Calculated properties

At the B3LYP-D4/C-PCM with no outer waters level, [MnO₄]²⁻(aq) (tetrahedral, doublet) shows a Mn–O_oxo distance of 1.642 Å.